Simulation summary

r²SCAN+rVV10 run on O vacancy at the 180° domain boundary on the (010) plane in polar Pca2₁ HfO2, with the tetragonal pattern reversed and the polar layers in register, which is locally Pbca, at -2% biaxial strain across the polar axis, charge 0, defect at (0.25, 0.75, 0.25) of the non-polar parent's cell, 3-fold O site, one defect per 52 Å² of wall, wall moving with oxygen crossing the cation plane (remark: not checked against measurements) finished: migration barrier for the domain-wall step through the defect, easier direction = 0.617 eV, energy barrier for the domain wall to step through the defect in the harder direction = 0.695 eV, maximum cumulative energy rise as the domain wall passes the defect, easier direction = 0.809 eV, overall energy barrier for the domain wall to pass the defect, harder direction = 0.826 eV, clean-wall barrier for an equal wall area = 0.739 eV